Calculated properties

Sn2SiO4 (No. 15) by r²SCAN+U → net moment 0.0 μB per atom
K2CrS2 (Ibam) by DFT-r2SCAN → net moment 0.0 μB per atom